Within GGA-PBEsol, WS3 (space group P6/mmm, no. 191) (at 1 GPa) is found to have a volume of 26.9 Å³ per atom. Ru2Cu (space group Fm-3m) was studied in GGA-PBE (remark: without LO-TO splitting), where its highest zone-center phonon equals 286 cm⁻¹. Sc4In3N7 (space group C2/m, no. 12) (+2% uniaxial strain along [010]) was studied in r²SCAN, where its calculated band gap equals 1.79 eV. Mo3CrN4 (space group P-3m1, no. 164) (-0.8% uniaxial strain along [1-100]) was studied in GGA-PBE, where its density of states within about 0.2 eV of the Fermi level equals 0.572 states/eV per atom. Ga6AsN5 (space group P31m, no. 157) was studied in GGA-PBEsol, where its lattice constant a equals 5.742 Å, its lattice constant c equals 5.394 Å, its density equals 6.074 g/cm³, its mean distance to the nearest neighbour equals 1.991 Å, its shortest distance from Ga to its first shell of neighbours equals 1.931 Å and its longest distance from Ga to its first shell of neighbours equals 2.040 Å. P2Se5 (space group Fdd2, no. 43) was studied in PBE+D3(BJ), where its calculated band gap equals 0.46 eV. Within GGA-PBEsol, AuAg2In2 (space group Aea2, no. 41) is found to have a formation energy of 0.03 eV per atom. Ba2MnHgS4 (space group P4/mmm) was studied in revPBE (remark: doubtful: it includes the strain energy of another functional's geometry), where its formation energy equals -1.28 eV per atom. PtPd3SiGe3 (space group Pm, no. 6) was studied in DFT-LDA, where its density of states within about 0.2 eV of the Fermi level equals 0.267 states/eV per atom. BaSrMgReO6 (space group F-43m, no. 216) (+0.75% uniaxial strain along [001]) was studied in GGA-PBE, where its magnetic moment equals 0.10 μB per atom. Within GGA-PBEsol, a sheet of SnCuO2 (-1.6% uniaxial strain along a shortest lattice vector) is found to have a mean distance to the nearest neighbour of 1.991 Å, a height between the outermost atoms of 1.540 Å, a shortest distance from O to its first shell of neighbours of 1.902 Å, a longest distance from O to its first shell of neighbours of 1.938 Å and a transverse strain in the plane of 0.771 %. Within PET-MAD-S 1.6 (machine-learned potential), B8N7P (space group Pm, no. 6) (-1.6% uniaxial strain along [010]) is found to have an energy relative to the unstrained cell of 3.660 meV/atom and a uniaxial stress, positive in tension of -11.52 GPa. Zr3W3Al2C4 (space group P3m1, no. 156) was studied in vdW-DF-cx, where its calculated band gap equals 0.00 eV. A sheet of HAlO2 (+2.4% uniaxial strain in its plane, at right angles to a shortest lattice vector) was studied in revPBE, where its ionization energy equals 5.88 eV. Zr6FeTe2 (space group P-62m, no. 189) (-3% biaxial strain in the (0001) plane) was studied in MS2, where its density of states within about 0.2 eV of the Fermi level equals 1.002 states/eV per atom. Within HSE, BaCuO2 (space group Cmcm) is found to have a calculated band gap of 0.00 eV.